Formula, Space group, System, Functional, Remark, ΔE_sub [eV]
PtCoO2 delafossite, -, "substitutional Ga impurity at the Pt site (Ga_Pt), 1/7 substitution", OFR2, doubtful: it includes the strain energy of another functional's geometry, -1.39
MoAl4, Cm, "substitutional Ge impurity at the Al site (Ge_Al) (site 1 of 7), 1/24 substitution", SevenNet-l3i5 (machine-learned potential), -, 0.20